First-principles data

When InGeS3 in C2/m, monoclinic is calculated with rVV10, the formation enthalpy is -0.48 eV atom⁻¹.

When Mo4Ta2Nb3 in P-3m1, trigonal is calculated with DFT (PBEsol), the cell volume per atom is 16.4 A^3/atom.

When CrHfSi2C4 in P3m1, trigonal is calculated with DFT (PBEsol), the density of states within about 0.2 eV of the Fermi energy is 0.275 states/eV per atom, the DOS spin polarization near E_F is 25.00 % and the largest on-site spin moment is 1.459 μ_B.

When Pt5Ag2 in I4/mmm, tetragonal is calculated with DFT (PBEsol), the bulk modulus is 219 GPa.

We ran DFT (PBEsol) on Zn4Cu2Cd in I4/mmm, tetragonal (remark: without LO-TO splitting) and found that its top zone-centre optical mode is 263 cm⁻¹.

We ran TM on NiPtMoTa in Pmmm, orthorhombic and found that its cell volume per atom is 14.5 A^3/atom.

When Li3BiSe3S in Cm is calculated with DFT (PBEsol) (remark: doubtful), the electron effective mass m* is 0.58 m0.

We ran DFT (PBEsol) on SnIn5Sb3Te in P1, triclinic and found that its cell volume per atom is 35.1 A^3/atom.

When Sc2CaSnO6 in R3 is calculated with LAK, the electron effective mass m* is 0.58 m0.

We ran DFT (r2SCAN) on VAs4 in C2/c and found that its formation enthalpy is -0.17 eV atom⁻¹.

When Al5AsSb4 in R3m (-2.4% biaxial strain in the (0001) plane, other dimensions held) is calculated with HSE03, the calculated bandgap energy is 1.06 eV.

We ran DFT (r2SCAN) on LiRbS in P4/nmm, tetragonal and found that its calculated minimum direct energy gap is 3.534 eV.

When Mn2BaSb2 in I4/mmm, tetragonal is calculated with vdW-DF-C09 (remark: not the ground state), the magnetization M is 1.43 μB/atom.

When Zn2PS4 in I-42m, tetragonal is calculated with WC, the density of states within about 0.2 eV of the Fermi energy is 0.385 states/eV per atom.

We ran DFT (PBEsol) on ZnNb2C in P63/mmc, hexagonal ((10-10) plane strained biaxially by +1%) and found that its wavenumber of the lowest-lying optical phonon at the Brillouin zone centre (negative if imaginary) is 66.49 cm⁻¹.

When Ga2Ru3Mn in P-3m1, trigonal is calculated with DFT (PBEsol), the density of states within about 0.2 eV of the Fermi energy is 0.602 states/eV per atom, the DOS spin polarization near E_F is 16.96 %, the Hill shear modulus is 119.0 GPa, the modulus of elasticity (Hill average) is 306.5 GPa, the elastic modulus C11 is 418.8 GPa and the elastic modulus C12 is 157.0 GPa.